DFT results

a (100)-oriented tetragonal PtLaBN surface (#129) (d_slab = 5.7 Å) was studied in HSE (remark: doubtful: it includes the strain energy of another functional's geometry), where its γ_surf equals 1.67 J/m².

A (11-20)-oriented surface of rhombohedral SrCu intermetallic (#166) (d_slab = 8.5 Å) was studied in PET-MAD-S 1.6 (machine-learned potential), where its γ_surf equals 0.68 J/m².

The (11-20) surface of SrHfP2 (R3m) (9.6 Å film) was studied in HISS (remark: doubtful: it includes the strain energy of another functional's geometry), where its γ_surf equals 1.07 J/m².

Within r2SCAN+rVV10, a (001)-oriented surface of orthorhombic Y6CoCu5 intermetallic (#71) (d_slab = 7.2 Å) (remark: doubtful: it includes the strain energy of another functional's geometry) is found to have a γ_surf of 1.33 J/m².

The (10-10) surface of Y2Zn6Ge3 (P-62m) (19.4 Å film) was studied in r²SCAN, where its γ_surf equals 1.17 J/m².

Within HSE, a (010)-oriented surface of monoclinic BaScAuS3 (barium scandium gold sulfide) (#11) (d_slab = 5.9 Å) is found to have a γ_surf of 0.61 J/m².

The (11-20) surface of Ir2Rh7 (P-31m) (7.0 Å film) was studied in HSE (remark: doubtful: it includes the strain energy of another functional's geometry), where its γ_surf equals 2.67 J/m².

A (100)-oriented surface of monoclinic Pd8Au2Te (palladium gold telluride) (#12) (d_slab = 13.7 Å) was studied in GGA-PBEsol, where its γ_surf equals 1.79 J/m².

In the lab, InP (F-43m) shows a surface energy of 0.86 J/m² ((110) face, fracture surface energy). Within HSE, the (100) surface of InP (P42/mnm) (10.8 Å film) is found to have a γ_surf of 0.44 J/m².

Within HSEsol, a (10-10)-oriented hexagonal Pd6Sb2P surface (#189) (d_slab = 18.0 Å) (remark: doubtful: it includes the strain energy of another functional's geometry) is found to have a γ_surf of 0.82 J/m².

The (001) surface of MgZrSb (I4/mmm) (22.1 Å film) was studied in HSE12s+SOC (remark: doubtful: it includes the strain energy of another functional's geometry), where its γ_surf equals 0.54 J/m².

The (10-10) surface of ScS (P63/mmc) (9.2 Å film) was studied in PET-OMat-S (machine-learned potential), where its γ_surf equals 0.78 J/m².

Within GGA-PBEsol, a (11-20)-oriented surface of trigonal BaTa2O6 (barium tantalum oxide) (#162) (d_slab = 5.3 Å) is found to have a γ_surf of 0.71 J/m².

a (001)-oriented monoclinic InHBr surface (#12) (d_slab = 17.9 Å) was studied in r²SCAN, where its γ_surf equals 0.08 J/m².

Within r2SCAN+D3(BJ), a (110)-oriented surface of tetragonal YSc2Pd3 intermetallic (#123) (d_slab = 7.1 Å) is found to have a γ_surf of 1.48 J/m².

a (100)-oriented orthorhombic ordered PbSe0.5Te0.5 surface (#59) (d_slab = 4.4 Å) was studied in HSE12 (remark: doubtful: it includes the strain energy of another functional's geometry), where its γ_surf equals 0.18 J/m².